First-principles data

Formula  Space group  Method  Result
MgIn4SnS8  R3m  r2SCAN  unscreened Drude ħω_p 1.54 eV; minimum principal-axis bare plasma energy ħω_p,min 1.46 eV; lowest plasmon energy ħω_pl 16.25 eV; interband transition threshold 0.50 eV; solar energy absorption of an opaque layer 79 %; daylight transmittance of a 10 nm film 80 %
Cu2RhSn  P4/mmm  r2SCAN  unscreened Drude ħω_p 5.97 eV; minimum principal-axis bare plasma energy ħω_p,min 4.52 eV; lowest plasmon energy ħω_pl 15.42 eV; −Re(ε)/Im(ε) at a wavelength of 633 nm 0.22; solar energy absorption of an opaque layer 40 %; daylight transmittance of a 10 nm film 34 %
cubic Ho-Cu-Au compound HoCu4Au  F-43m, cubic  r2SCAN  unscreened Drude ħω_p 3.66 eV; lowest plasmon energy ħω_pl 10.24 eV; solar energy absorption of an opaque layer 38 %; daylight transmittance of a 10 nm film 25 %; mean imaginary dielectric constant ε₂ due to interband transitions at wavelengths of 800 to 2500 nm 38
tetragonal barium ruthenium silicide BaRuSi  P4/nmm, tetragonal  r2SCAN  unscreened Drude ħω_p 1.85 eV; minimum principal-axis bare plasma energy ħω_p,min 1.52 eV; lowest plasmon energy ħω_pl 10.36 eV; solar energy absorption of an opaque layer 60 %; daylight transmittance of a 10 nm film 47 %; spectral width of the indefinite-permittivity range 0.00 eV
hexagonal La-Rh-Zn compound LaRh2Zn3  P6/mmm, hexagonal  r2SCAN  unscreened Drude ħω_p 4.57 eV; minimum principal-axis bare plasma energy ħω_p,min 3.99 eV; lowest plasmon energy ħω_pl 6.33 eV; −Re(ε)/Im(ε) at a wavelength of 633 nm 0.42; solar energy absorption of an opaque layer 38 %; daylight transmittance of a 10 nm film 29 %
tetragonal tungsten chromium silicide WCrSi4  P4/mmm, tetragonal  r2SCAN  unscreened Drude ħω_p 2.09 eV; minimum principal-axis bare plasma energy ħω_p,min 1.87 eV; solar energy absorption of an opaque layer 55 %; daylight transmittance of a 10 nm film 25 %; spectral width of the indefinite-permittivity range 0.00 eV; mean imaginary dielectric constant ε₂ due to interband transitions at wavelengths of 800 to 2500 nm 5.6
orthorhombic Ca-La-Cu compound CaLaCu3  Cmcm, orthorhombic  r2SCAN  unscreened Drude ħω_p 3.98 eV; minimum principal-axis bare plasma energy ħω_p,min 3.52 eV; lowest plasmon energy ħω_pl 11.16 eV; −Re(ε)/Im(ε) at a wavelength of 633 nm 1.2; solar energy absorption of an opaque layer 32 %; daylight transmittance of a 10 nm film 46 %
cubic yttrium rhodium phosphide Y4Rh7P6  Im-3m, cubic  r2SCAN  unscreened Drude ħω_p 2.70 eV; lowest plasmon energy ħω_pl 18.19 eV; solar energy absorption of an opaque layer 48 %; daylight transmittance of a 10 nm film 22 %; mean imaginary dielectric constant ε₂ due to interband transitions at wavelengths of 800 to 2500 nm 29
hexagonal Zr-Fe compound ZrFe5  P6/mmm, hexagonal  r2SCAN  unscreened Drude ħω_p 4.47 eV; minimum principal-axis bare plasma energy ħω_p,min 4.21 eV; lowest plasmon energy ħω_pl 9.24 eV; −Re(ε)/Im(ε) at a wavelength of 633 nm 0.15; solar energy absorption of an opaque layer 40 %; daylight transmittance of a 10 nm film 22 %
orthorhombic Ru-Pd-Al compound Ru2PdAl3  Cmmm, orthorhombic  r2SCAN  unscreened Drude ħω_p 4.95 eV; minimum principal-axis bare plasma energy ħω_p,min 4.13 eV; lowest plasmon energy ħω_pl 20.56 eV; solar energy absorption of an opaque layer 47 %; daylight transmittance of a 10 nm film 28 %; spectral width of the indefinite-permittivity range 0.00 eV
orthorhombic Y-Ag-Al compound Y3Ag2Al3  Cmcm, orthorhombic  r2SCAN  unscreened Drude ħω_p 2.91 eV; minimum principal-axis bare plasma energy ħω_p,min 2.18 eV; lowest plasmon energy ħω_pl 12.95 eV; −Re(ε)/Im(ε) at a wavelength of 633 nm 0.36; solar energy absorption of an opaque layer 42 %; daylight transmittance of a 10 nm film 38 %
hexagonal La-Al-Sn compound La3Al4Sn2  P-62m, hexagonal  r2SCAN  unscreened Drude ħω_p 1.98 eV; minimum principal-axis bare plasma energy ħω_p,min 1.37 eV; lowest plasmon energy ħω_pl 13.11 eV; solar energy absorption of an opaque layer 40 %; daylight transmittance of a 10 nm film 15 %; spectral width of the indefinite-permittivity range 0.00 eV
rhombohedral Sr-Pd-Ga-Al compound SrPd4Ga2Al  R-3m, rhombohedral  r2SCAN  unscreened Drude ħω_p 5.72 eV; minimum principal-axis bare plasma energy ħω_p,min 3.85 eV; lowest plasmon energy ħω_pl 12.03 eV; −Re(ε)/Im(ε) at a wavelength of 633 nm 0.99; solar energy absorption of an opaque layer 30 %; daylight transmittance of a 10 nm film 44 %
YMgGa  P63/mmc  r2SCAN  unscreened Drude ħω_p 3.15 eV; minimum principal-axis bare plasma energy ħω_p,min 2.78 eV; lowest plasmon energy ħω_pl 13.50 eV; solar energy absorption of an opaque layer 45 %; daylight transmittance of a 10 nm film 16 %; spectral width of the indefinite-permittivity range 0.00 eV
cubic Pd-Au-Bi compound Pd6AuBi  Fm-3m, cubic  r2SCAN  unscreened Drude ħω_p 3.03 eV; lowest plasmon energy ħω_pl 20.67 eV; −Re(ε)/Im(ε) at a wavelength of 633 nm 0.40; solar energy absorption of an opaque layer 36 %; daylight transmittance of a 10 nm film 22 %; mean imaginary dielectric constant ε₂ due to interband transitions at wavelengths of 800 to 2500 nm 56
cubic Mn-Fe-Ir-Al compound MnFeIrAl  F-43m, cubic  r2SCAN  unscreened Drude ħω_p 3.52 eV; lowest plasmon energy ħω_pl 19.91 eV; solar energy absorption of an opaque layer 45 %; daylight transmittance of a 10 nm film 21 %; mean imaginary dielectric constant ε₂ due to interband transitions at wavelengths of 800 to 2500 nm 31
C15 RbBi2  -  r²SCAN+rVV10  unscreened Drude ħω_p 6.47 eV; lowest plasmon energy ħω_pl 3.78 eV; optical transparency window width ΔE above the plasmon 0.00 eV; −Re(ε)/Im(ε) at a wavelength of 633 nm 5.0; solar energy absorption of an opaque layer 13 %; daylight transmittance of a 10 nm film 59 %
SrPt2Si  P6222  r2SCAN  unscreened Drude ħω_p 2.89 eV; lowest plasmon energy ħω_pl 13.34 eV; solar energy absorption of an opaque layer 49 %; daylight transmittance of a 10 nm film 35 %; spectral width of the indefinite-permittivity range 0.00 eV; mean imaginary dielectric constant ε₂ due to interband transitions at wavelengths of 800 to 2500 nm 25
tetragonal Y-V-Ir compound YV2Ir2  I4/mmm, tetragonal  r2SCAN  unscreened Drude ħω_p 3.38 eV; minimum principal-axis bare plasma energy ħω_p,min 2.47 eV; lowest plasmon energy ħω_pl 13.41 eV; solar energy absorption of an opaque layer 46 %; daylight transmittance of a 10 nm film 24 %; spectral width of the indefinite-permittivity range 0.00 eV
orthorhombic hafnium zirconium phosphide HfZr2P  Cmcm, orthorhombic  r2SCAN  unscreened Drude ħω_p 2.94 eV; minimum principal-axis bare plasma energy ħω_p,min 2.50 eV; lowest plasmon energy ħω_pl 18.30 eV; solar energy absorption of an opaque layer 46 %; daylight transmittance of a 10 nm film 21 %; spectral width of the indefinite-permittivity range 0.00 eV
monoclinic Cu-Au compound Cu4Au  C2/m, monoclinic  r2SCAN  unscreened Drude ħω_p 7.89 eV; minimum principal-axis bare plasma energy ħω_p,min 7.21 eV; −Re(ε)/Im(ε) at a wavelength of 633 nm 1.1; solar energy absorption of an opaque layer 21 %; daylight transmittance of a 10 nm film 39 %; spectral width of the indefinite-permittivity range 0.00 eV
tetragonal Sr-Ni-Ga compound SrNi4Ga8  I4/mmm, tetragonal  r2SCAN  unscreened Drude ħω_p 4.17 eV; minimum principal-axis bare plasma energy ħω_p,min 3.44 eV; lowest plasmon energy ħω_pl 14.80 eV; −Re(ε)/Im(ε) at a wavelength of 633 nm 0.03; solar energy absorption of an opaque layer 40 %; daylight transmittance of a 10 nm film 24 %
tetragonal Hf-Zr-Ru compound HfZr5Ru4  P4/mmm, tetragonal  r2SCAN  unscreened Drude ħω_p 3.63 eV; minimum principal-axis bare plasma energy ħω_p,min 2.91 eV; lowest plasmon energy ħω_pl 12.74 eV; solar energy absorption of an opaque layer 43 %; daylight transmittance of a 10 nm film 19 %; spectral width of the indefinite-permittivity range 0.00 eV
orthorhombic Sr-Cu-Ga compound SrCuGa2  Cmcm, orthorhombic  r2SCAN  unscreened Drude ħω_p 4.84 eV; minimum principal-axis bare plasma energy ħω_p,min 4.09 eV; lowest plasmon energy ħω_pl 12.14 eV; −Re(ε)/Im(ε) at a wavelength of 633 nm 0.01; solar energy absorption of an opaque layer 43 %; daylight transmittance of a 10 nm film 31 %